Ga4In2PAs5 (Cm, #8), neutral As monovacancy (V_{As}) (site 2 of 5), vs. pure elements, 36 atoms/cell; DFT-PBEsol; defect formation energy 3.1 eV
AuZr3N (Pm-3m, #221); DFT-HSE06; volume 17 Å³/atom
HfNb2Sn (P21/m), (100) surface, 12.7 Å film; DFT-r2SCAN; mean distance to the nearest neighbour 2.827 Å; distance between the film's outermost nuclei 11.40 Å; shortest distance between two atoms 2.696 Å
WAs (I41md); DFT (LDA) (remark: doubtful: it includes the strain energy of another functional's geometry); energy of formation 0.1 eV/atom
Ba3FeTa2O9 (P-3m1); DFT-PBEsol; elastic constant C13 95.89 GPa; elastic constant C33 276.7 GPa; elastic constant C44 70.86 GPa; largest spin moment on one atom 3.558 μB; Poisson's ratio (Hill average) 0.284; longitudinal speed of sound in a polycrystal 5.697 km/s
AlAg3 (C2/m, #12), Cd-for-Al substitution (Cd_{Al}), site fraction 1/8; DFT-HSE06 (remark: doubtful: it includes the strain energy of another functional's geometry); substitution energy -0.1 eV
Mo3TiTe8 (Pmm2, #25), neutral F interstitial (F_{i}), periodic cell with 24 atoms; DFT-HSE06; density of states within about 0.4 eV of the Fermi level 0.217 states/eV per atom
Sb2OSSe (C2/m); DFT (LDA); calculated widest gap near the Fermi level 0.852 eV; calculated gap between filled and empty levels 0.852 eV
Cu2Rh5Mn (I4/mmm, #139); DFT-r2SCAN (remark: doubtful); lowest optical phonon at the zone centre (negative if imaginary) 113.3 cm⁻¹
IrSr3N3 (P63/m, #176), neutral Sr monovacancy (V_{Sr}), periodic cell with 28 atoms; DFT-HSE06; density of states within about 0.4 eV of the Fermi level 0.397 states/eV per atom
Sr3AuSn3 (P-1); DFT-r2SCAN; density of states within about 0.4 eV of the Fermi level 0.282 states/eV per atom
Ga5Fe (I4/mcm, #140), Pt-for-Fe substitution (Pt_{Fe}), site fraction 1/8; PET-OMat-S (machine-learned potential); substitution energy -1.4 eV